Q: What does r2SCAN give for Si-site Cu at the symmetric tilt grain boundary with (103) boundary plane and [010] tilt axis in C11b WSi$_2$ (1.00 nm² per solute atom) (remark: not checked against measurements)?
A: The E$_{seg}$,min (from a substitutional site in bulk WSi$_2$, negative if bound) is -0.89 eV.

Q: What does DD-RSH-CAM give for Rh on Ga's site in α-Ga2O3 (space group R-3c)?
A: The free-to-bound emission linewidth at 300 K (electron capture in charge state +1) is 0.66 eV.

Task: estimate the rev-vdW-DF2 result for Ru(cyclo[C(CH$_2$CH$_2$)CHCHCHCH])/RuAl(110) (mixed Al/Ru termination) (remark: this method missed its lab check).
Answer: formation energy referenced to solid Ru and gas-phase CH$_4$ and H$_2$ 6.49 eV

Q: What does PBEsol on r2SCAN geometries give for vacancy-mediated migration of Sn in hexagonal TaN (space group P$\bar{6}$m2) (substitutional on the N site, paired with V_N) (remark: not checked against measurements; a structure wasn't relaxed in its final electronic state; activation energies built on it missed their lab check)?
A: The migration energy in the (001) plane is 4.34 eV, the upper bound on the migration barrier for three-dimensional diffusion is 5.70 eV and the peak energy of the highest impurity–vacancy exchange step, measured from the most strongly bound impurity–vacancy pair is 3.60 eV.

Task: estimate the r2SCAN result for C at an interstitial site in Si (N↑ − N↓ equivalent to 0 μB at q = 0 and 1 μB at q = -1) (remark: such values missed their lab check).
Answer: relaxation energy in charge state 0, from the equilibrium geometry of charge state -1 0.15 eV, mean number of phonons emitted (Huang–Rhys factor) on relaxing in charge state 0 from the charge -1 geometry 6.7, effective phonon energy ħΩ in charge state 0, along the 0/-1 configuration coordinate 22 meV, relaxation energy in charge state -1, from the equilibrium geometry of charge state 0 0.05 eV, mean number of phonons emitted (Huang–Rhys factor) on relaxing in charge state -1 from the charge 0 geometry 2.9 and effective phonon energy ħΩ in charge state -1, along the 0/-1 configuration coordinate 19 meV

Task: estimate the RPBE//rev-vdW-DF2 result for the reaction Pt(CH3)3(Cp)* → Pt(CH3)2(Cp)* + CH3* on Si-terminated PtSi(011) (axes b < a < c) precovered with 15.8 Si per nm² (1.58 nm² surface supercell) (remark: the surface itself rearranges; the search may have missed a lower arrangement of the layer; it binds differently on the clean surface).
Answer: ΔE$_{TS}$ relative to the clean surface (gas-phase reference for both) 0.36 eV

Q: What does r2SCAN give for Ru segregated at the Σ9 (114)[1$\bar{1}$0] symmetric tilt grain boundary in bcc W (lowest-energy site, one solute atom per 0.85 nm²)?
A: The shortest Ru–W interatomic distance involving the solute is 2.53 angstrom, the Bader charge on the Ru solute atom is -1.03 e and the V$_{Vor}$(Ru solute) is 15.1 Å³.

Task: estimate the binary-encounter-Bethe (BEB) theory on G0W0 levels//ωB97X-D3(BJ) result for gaseous CF3OH (name: trifluoromethanol) (remark: not checked against measurements).
Answer: electron impact energy at maximum σ$_{ion}$ 116 eV

Q: What does HSE06 give for Y at the In position in cubic In$_2$O$_3$ (at the In site with 6 O neighbors (average distance 2.19 Å), spin moment 1 μB in the +1 charge state and 0 μB in the 0 charge state) (remark: the host also self-traps holes; such energies were too low in their lab check)?
A: The optical ionization energy (vertical) for hole detrapping from charge +1 is 1.49 eV.

Q: What does HISS give for a complex of H at an interstitial site and Mg at the Hf position in ordered Hf$_{0.5}$Zr$_{0.5}$O$_2$ (space group Pc) (N↑ − N↓ equivalent to 0 μB at q = +1 and 1 μB at q = 0) (remark: one charge is never the lowest (negative U); one vibration describes it poorly; the host also self-traps holes; from an extrapolated curve; such barriers missed their lab check, and real ones can be far lower)?
A: The Marcus barrier for hole capture in charge state 0 is 0.28 eV.

Task: estimate the PBEsol ΔSCF on r2SCAN+rVV10 geometries result for a C atom (in C3H9Si; bonded to 3 H and Si; one of 3 alike) of the adsorbed product of the step SiMe3(NMe2) → SiMe3* + NMe2* on bare InAs(110) surface (surface concentration Γ = 0.64 nm⁻²) (remark: its lab check passed, but had no case like this; the product may have lower forms).
Answer: C 1s BE (vs. E$_{vac}$ of the adsorbate-free surface, one-point calibration to experiment) 288.78 eV

Q: What does LAK on r2SCAN geometries give for a Zn atom (bonded to 4 O and 1 H; to 4 O without the defect; 1.78 Å from the defect) at interstitial H (charge -1; as H on metal; nearest metals Zn at 1.7 Å, Zn at 1.8 Å, Zn at 2.8 Å, Zn at 3.3 Å and Zn at 3.4 Å) in amorphous GaZnO_x (Ga/Zn = 1/5) (remark: such values missed their lab check; a learned potential made the glass; usually not the lowest form at this charge)?
A: The ⁶⁷Zn quadrupole coupling constant (C_Q) is 15.6 MHz.

Task: estimate the ωB97M-V/SMD//B3LYP-D4 result for the TS for cleavage of the Zn-Se bond of the ZnSe cluster model Zn(OH)(H$_2$O)$_2$-SeH by acid hydrolysis with aqueous H$_3$O⁺ (3 further explicit waters, etchant at 1 mol/L, hydrolysis; at this point: Zn-Se breaks).
Answer: Wiberg bond index of the Zn–Se bond to the leaving group 0.04, charge of the central Zn in Knizia's intrinsic atomic orbital scheme 1.56 e and charge of the departing Se atom in the intrinsic atomic orbital basis -0.83 e

Q: What does r2SCAN give for Zn→Al substitution (Zn in place of Al) at the Σ3 (111)[1$\bar{1}$0] symmetric tilt GB in CsCl-structure NiAl (Al substitutional site, 1.8 Å off the boundary plane, 1 solute/0.57 nm²) (remark: not checked against measurements)?
A: The segregation energy relative to a substitutional site in bulk NiAl (negative = favorable segregation) is 0.01 eV.

Task: estimate the G0W0@ωB97X-D3(BJ)//ωB97X-D3(BJ) result for gaseous NiCl2(NH3) (name: amminedichloronickel) (remark: not checked against measurements).
Answer: binding energy of occupied level 1, counted from the highest, with levels of like energy grouped 10.4 eV, binding energy of occupied level 2, counted from the highest, with levels of like energy grouped 10.7 eV, binding energy of occupied level 3, counted from the highest, with levels of like energy grouped 10.8 eV, binding energy of occupied level 4, counted from the highest, with levels of like energy grouped 11.0 eV, binding energy of occupied level 5, counted from the highest, with levels of like energy grouped 11.2 eV and binding energy of occupied level 6, counted from the highest, with levels of like energy grouped 11.2 eV

Task: estimate the HSE06 on r2SCAN geometries result for an O atom (bonded to 2 In and 2 Zn; 3.63 Å from the defect) at an O vacancy holding two H (charge +2; as one H on metal and a hydroxyl; the missing O was bonded to 3 In and 1 Zn; nearest metals In at 2.0 Å, Zn at 2.3 Å, In at 2.4 Å, In at 2.8 Å and Zn at 2.8 Å) in amorphous 2:1:3 indium-gallium-zinc oxide (remark: such values missed their lab check; a learned potential made the glass).
Answer: ¹⁷O quadrupolar coupling constant C_Q -2.58 MHz

Task: estimate the r2SCAN+rVV10 result for the reaction W-O + HF → W-F + H-O of one molecule with one W-O bond in amorphous WO$_3$ network (one representative site, d(W–O) = 1.93 Å, ∠W–O–W = 109°, attacked W bound to 6 O, leaving O to 2 W) (remark: a learned potential made the glass; its cells are open ones, with large voids).
Answer: ΔZPE of the pre-reaction complex (vs. free molecule + bare glass) 0.06 eV

Task: estimate the r2SCAN with half a core hole result for an O atom (neighbours Ga at 1.94 Å (which has 4 O), In at 2.10 Å (5 O), In at 2.16 Å (6 O); 1.68 Å from the defect) at an O vacancy (charge +2; the missing O was bonded to 4 In; nearest metals In at 2.3 Å, In at 2.4 Å, In at 2.4 Å, Zn at 2.8 Å and In at 3.3 Å) in amorphous 1:1:2 indium-gallium-zinc oxide (remark: such values missed their lab check; a learned potential made the glass; includes a lasting rearrangement of the glass).
Answer: change in oxygen K-edge X-ray absorption onset energy from that of the same atom without the defect -0.86 eV and O K-edge XAS centroid shift vs. the same atom in the defect-free structure -0.47 eV

Task: estimate the optB88-vdW//rev-vdW-DF2 result for the reaction MoH2(EtCp)2* + O* → MoH2(cyclo[C(CHCH3)CHCHCHCH])(EtCp)* + OH* on Mo(110) precovered with 9.1 O per nm² (1.75 nm² surface supercell) (remark: the same calculation in rev-vdW-DF2 missed its lab check on clean surfaces' barriers; the clean surface's cell may differ in width).
Answer: ΔE$_{TS}$ relative to the clean surface (gas-phase reference for both) 1.61 eV

Q: What does LC-ωPBE-D3(BJ)/SMD//B3LYP-D4 give for aqueous cleavage of the Si–O bond of Si(OH)$_3$–OGe(OH)$_3$, a cluster model of the oxide of SiGe, by water assisted by NH$_3$ (microsolvated by 3 extra waters, 1 mol/L etchant, associative route) (remark: this method missed its lab check)?
A: The G$_{rel}$ of the reactant complex (RC) at 25 °C, with the infinitely separated reactants set to zero is -2.7 kJ mol⁻¹, the ΔG at 25 °C from the separated reactants to the first transition state (Si–O bond formation with hydrogen transfer) is 52.2 kJ mol⁻¹, the G(adduct intermediate) − G(separated reactants) at 25 °C is 28.2 kJ mol⁻¹, the relative free energy of TS2 at 25 °C (Si-O cleavage, separated reactants taken as zero) is 55.6 kJ mol⁻¹ and the relative free energy of the product complex (PC) at 25 °C, with the sum of the isolated reactants set to zero is 16.5 kJ mol⁻¹.

Task: estimate the HSE06 on r2SCAN geometries result for 4H-SiC (P63mc) with V on 6.25% of the Si sites (3.0×10²¹ cm⁻³) (periodic array of neutral dopants, site beside 4 C (quasi-cubic), at the undoped r2SCAN lattice, no spin-orbit coupling) (remark: not checked against measurements).
Answer: computed mean energy of the second-lowest majority-spin impurity band in the gap above the valence band edge 1.89 eV, computed second-lowest majority-spin gap impurity band minimum relative to the VBM 1.45 eV, computed upper edge of the second-lowest majority-channel impurity band within the gap, above the valence-band edge 1.99 eV, occupancy of the second-lowest majority-spin band of impurity states in the forbidden gap 11 %, V weight of the second-lowest majority-spin in-gap impurity band 80 % and 2nd-lowest majority-spin in-gap IB weight on V's neighbors 7 %

Q: What does r2SCAN give for tungsten-doped cubic SrTiO$_3$ (space group Pm-3m), 3.7% Ti-site substitution, 6.2×10²⁰ cm⁻³ (periodic dopants in the neutral charge state, lattice vectors of the r2SCAN-relaxed undoped host, spin-orbit effects omitted) (remark: not checked against measurements)?
A: The doping-induced shift of the lowest VBM-derived level is -0.203 eV, the spectral weight in the lowest-energy level arising from valence band edge splitting is 15 %, the dopant-induced energy shift of the second-lowest-lying state split from the valence-band edge is -0.048 eV and the weight of the second-lowest split VBM level in the spectral function is 84 %.

Q: What does DD-RSH-CAM give for Gd at the Te position in paratellurite (TeO$_2$) (remark: this method missed its lab check)?
A: The highest stable charge state is 3 e and the minimum stable charge state is -1 e.

Q: What does HSE06 on r2SCAN geometries give for 3C-SiC:B (F-43m, 1.56% of Si sites, [B] = 7.6×10²⁰ cm⁻³) (periodic dopants in the neutral charge state, lattice vectors of the r2SCAN-relaxed undoped host, spin-orbit effects omitted) (remark: this method missed its lab check)?
A: The computed change in E$_g$ on adding as many holes to the undoped host in jellium is -0.006 eV, the hole optical effective mass (undoped host, same hole concentration, jellium background) is 0.659 m₀ and the unscreened free-carrier plasma energy of the dopant-free host under p-type jellium doping to the same carrier concentration is 1.26 eV.